V-Mo compound V$_3$Mo (space group Immm, no. 71)
functional: r²SCAN
density of states within about 0.2 eV of the Fermi level: 1.245 states/eV per atom
mean Fermi velocity: 3.432 10⁵ m/s

V-Co-Pd compound V$_2$CoPd (space group P4/mmm, no. 123), (110) surface plane, 7.4-Å-thick slab
functional: HSE12s
remark: doubtful: it includes the strain energy of another functional's geometry
surface energy: 2.4 J/m²

Cs$_2$LiAlCl$_6$ (cesium lithium aluminum chloride) (space group Fm$\bar{3}$m, no. 225), Pb-on-Al substitution (PbAl), substitution level 1/4
functional: GGA-PBEsol
substitution energy: 3.2 eV

Au-Ag compound Au$_{13}$Ag$_3$ (space group Amm2, no. 38), neutral vacant Au site (VAu) (site 1 of 7), periodic cell with 32 atoms
functional: r²SCAN
density of states within about 0.4 eV of the Fermi level: 0.257 states/eV per atom

Sc2Se (space group Pnma), (100) surface, 3.6 Å film
functional: HSE06
remark: doubtful
theoretical smallest direct gap: 0.352 eV

(11$\bar{2}$0)-oriented ordered InP$_{0.8}$As$_{0.2}$ surface (space group R$\bar{3}$m, no. 166), 7.7-Å-thick slab
functional: HSE06
work function: 4.9 eV

Ti-Nb-Co-Al compound TiNbCo$_5$Al (space group Pmm2, no. 25), neutral Al antisite on the Nb site (AlNb), periodic cell with 32 atoms
functional: r²SCAN
remark: doubtful
density of states within about 0.4 eV of the Fermi level: 0.621 states/eV per atom
spin polarisation near the Fermi level: -39.87 %
net spin moment of the cell: 7.853 μB
largest spin moment on one atom: 1.342 μB

Y$_6$Ge$_2$As$_3$Se (space group P$\bar{1}$, no. 2), neutral Se antisite on the Ge site (SeGe), periodic cell with 36 atoms
functional: r²SCAN
density of states within about 0.4 eV of the Fermi level: 0.239 states/eV per atom

Ti$_2$Cr$_2$C$_3$ (titanium chromium carbide) (space group C2/m, no. 12), (001) surface plane, 14.4-Å-thick slab
functional: mBEEF
remark: doubtful: the cells may be in different spin or electronic states, so their differences needn't come from the stated change
magnetic moment: 0.4 μB per atom

Pt-Au compound Pt$_2$Au (space group P$\bar{3}$m1, no. 164), (0001) surface plane, 7.0-Å-thick slab
functional: r2SCAN+SOC
work function: 5.9 eV

LaRh$_2$PtB (lanthanum rhodium platinum boride) (space group P2/m, no. 10), Y-on-La substitution (YLa), substitution level 1/6
functional: HSE06
density of states within about 0.4 eV of the Fermi level: 0.138 states/eV per atom

Ca$_4$AgAuCu$_8$As$_6$ (space group I$\bar{4}$2m, no. 121)
functional: HSE06
density of states within about 0.4 eV of the Fermi level: 0.220 states/eV per atom

YGaAl2 (space group P4/mmm)
functional: rev-vdW-DF2
density of states within about 0.4 eV of the Fermi level: 0.346 states/eV per atom

Ba2NH (space group P-3m1), S substituting for N, 1 in 9
functional: HSE06
remark: doubtful
net spin moment of the cell: 0.256 μB
largest spin moment on one atom: 0.006 μB

ordered Mg$_{0.25}$Cd$_{0.75}$S$_{0.25}$Te$_{0.75}$ (space group R3m, no. 160), neutral vacant Mg site (VMg), periodic cell with 32 atoms
functional: r2SCAN+D3(BJ)
theoretical widest gap near the Fermi level: 0.886 eV
theoretical gap between filled and empty levels: 0.000 eV

Nd-Cu-Ga compound NdCuGa$_3$ (space group I4mm, no. 107), (100) surface plane, 4.2-Å-thick slab
functional: GGA-PBEsol
work function: 4.2 eV

Li-Y compound LiY (space group Cmmm, no. 65)
functional: HSE03
theoretical band gap: 0.0 eV

In$_6$N$_2$P$_3$Sb (space group Pm, no. 6), Se-on-P substitution (SeP) (site 3 of 3), substitution level 1/6
functional: GGA-PBEsol
density of states within about 0.4 eV of the Fermi level: 0.159 states/eV per atom

Ir-Rh-Al compound Ir$_3$RhAl$_6$ (space group P3m1, no. 156), neutral vacant Al site (VAl) (site 3 of 6), periodic cell with 30 atoms
functional: TPSS
density of states within about 0.4 eV of the Fermi level: 0.420 states/eV per atom

CaF8LiU (space group I-4), H_i× defect, 33-atom cell
functional: GGA-PBEsol
net spin moment of the cell: 4 μB
largest spin moment on one atom: 1.170 μB

Ba-Rh compound Ba$_2$Rh (space group P$\bar{3}$m1, no. 164), (11$\bar{2}$0) surface plane, 11.1-Å-thick slab
functional: HSE06
remark: doubtful: it includes the strain energy of another functional's geometry
surface energy: 0.3 J/m²

CoPt2Cu4 (space group P1)
functional: MACE-MPA-0 (machine-learned potential)
transverse speed of sound in a polycrystal: 2.115 km/s
elastic Debye temperature: 300.5 K

Ta2MoMn (space group P4/mmm), Nb substituting for Ta, 1 in 16
functional: GGA-PBEsol
substitution energy: 0.2 eV

MoRuIrO$_6$ (molybdenum ruthenium iridium oxide) (space group P3m1, no. 156)
functional: r2SCAN+rVV10
density of states within about 0.2 eV of the Fermi level: 0.252 states/eV per atom
spin polarisation near the Fermi level: 9.11 %
largest spin moment on one atom: 1.365 μB